First-principles data

SrAg2GeS4 [I222] was studied in MGGAC, where its harmonic mean of the directional hole effective masses equals 0.444 mₑ.
W2Al [P-3m1] was studied in DFT-LDA (remark: without LO-TO splitting), where its highest Γ-point phonon frequency equals 313 cm^-1.
Within GGA-PBEsol, Pt₇Pd [Fm-3m] is found to have a volume per atom of 15.0 A^3/atom.
Within r2SCAN+D3(BJ), HfPbSe₃Te [P3m1] ((0001) biaxial strain, ε = +2.4%) is found to have a near-Fermi-level density of states (DOS, window half-width ≈ 0.2 eV) of 0.172 states/eV per atom, an E(ε) − E(0) of 10.14 meV per atom and an average in-plane stress (tensile positive) of 2.337 GPa.
Within GGA-PBEsol, antifluorite lithium sulphide is found to have a Voigt-Reuss-Hill Poisson ratio ν_VRH of 0.184, a longitudinal sound velocity v_l (polycrystalline) of 7.177 km/s, a v_t (polycrystal) of 4.464 km/s and a Θ_D (elastic) of 593.0 K.
Within r²SCAN, Hf₂Sn [I4/mcm] is found to have a lowest zone-center optical phonon frequency (negative if imaginary) of 34.65 cm^-1.
Within r²SCAN, Zr₂CoSi₂ [Immm] (at the lattice parameters of Zr₂PdSi₂) (remark: without LO-TO splitting) is found to have a highest Γ-point phonon frequency of 349 cm^-1.
MgTiZn₂ [Fm-3m] was studied in HSE12, where its elastic modulus C44 equals 70.41 GPa, its Voigt-Reuss-Hill Poisson ratio ν_VRH equals 0.262, its longitudinal sound velocity v_l (polycrystalline) equals 5.410 km/s, its v_t (polycrystal) equals 3.071 km/s and its Θ_D (elastic) equals 402.6 K.
MoTaSe₄ [P-6m2] was studied in r2SCAN+D3(BJ), where its volume per atom equals 21.3 A^3/atom.
NbFeAs [F-43m] was studied in HSE, where its calculated E_g^dir equals 2.291 eV.
Na₃Ag₂AuF₆ [C2/m] was studied in r2SCAN+D3(BJ)-ATM, where its static dielectric constant equals 5.4.
Sn₃SbO₄F₃ [R3] was studied in WC, where its calculated E_g^dir equals 2.366 eV.
ordered GaAs₀.₅Sb₀.₅ [P-4m2] ((001) biaxial strain, ε = +1.5%) was studied in DFT-LDA, where its calculated electronic band gap equals 0.00 eV. As measured, unstrained GaAs0.5Sb0.5 (alloy, F-43m) has a band gap of 0.81 eV.
ordered K₀.₅Rb₀.₅AlTe₂ [P2/m] was studied in G0W0+BSE, where its index of refraction n at a wavelength of 589 nm accounting for electron-hole attraction equals 2.343.
Within GGA-PBEsol, CuPt-ordered Ga₀.₅Al₀.₅As [R3m] (at a pressure of 1.5 GPa) is found to have a volume per atom of 22.4 A^3/atom.
Within GGA-PBEsol, NbPtSi [P4/nmm] is found to have an electron-phonon resistivity at 300 K of 31.9 μΩ-cm.